Compound  Space group  System  Method  Remark  Result
Cd2Zn2S3Se  P3m1, No. 156  -  PET-MAD-S 1.6 (machine-learned potential)  -  lowest optical phonon frequency at Γ (imaginary shown as negative) 35.43 1/cm
MoRh3Al2  P4/mmm, No. 123  under uniaxial strain of -1.5% in the [001] direction  DFT-LDA  doubtful: the average over energy may be far from the value at the Fermi level itself, and can even change the other way  density of electronic states g(E) within roughly 0.2 eV on either side of the Fermi level 0.361 states/eV per atom
FeB-type manganese monoboride  -  +1.5% isotropic strain within the (010) plane  PBEsol+DMFT  -  maximum long-time d-shell magnetic moment in the paramagnetic phase 1.318 μ_B; maximum instantaneous local moment of a d shell 2.291 μ_B; QP mass enhancement 3.040
Ca2Cu2ZnO2S2  I4/mmm  +3% biaxial strain in the (100) plane, other dimensions held  HSE  -  calculated lowest direct bandgap 2.092 eV
Rb2Na3Br5  C2/m, No. 12  -  PET-OMat-S+D3(BJ) (machine-learned potential)  -  lowest optical phonon frequency at Γ (imaginary shown as negative) 42.07 1/cm
RhPS  Pmn21, No. 31  -  r²SCAN  -  enthalpy of formation -0.84 eV/atom
SnMoS2Te2  P-6m2, No. 187  -  rev-vdW-DF2  -  density ρ 6.253 g/cm³; average nearest-neighbor distance ⟨dNN⟩ 2.687 Å; unit cell dimension a 3.581 Å; lattice parameter c 12.77 Å; average distance from the Sn site to its 6 nearest neighbors 2.634 Å
NaRhF6  R-3, No. 148  -  mBEEF  -  magnetic moment per atom 0.25 μ_B/atom
scandium tantalate (ScTaO4)  Cmmm, No. 65  under uniaxial strain of -2% in the [010] direction  GGA-PBEsol  without LO-TO splitting  highest optical phonon frequency at Γ 824 1/cm
HfTi2Pt4Sb4  Aem2, No. 39  -  PET-OMat-S (machine-learned potential)  -  average volume per atom 22.3 A^3/atom
BaAg2Sn3  P6/mmm, No. 191  -  SevenNet-l3i5 (machine-learned potential)  without LO-TO splitting  highest optical phonon frequency at Γ 94 1/cm
MgIr2Se6  Cmmm  -  MACE-MPA-0 (machine-learned potential)  without LO-TO splitting  highest optical phonon frequency at Γ 296 1/cm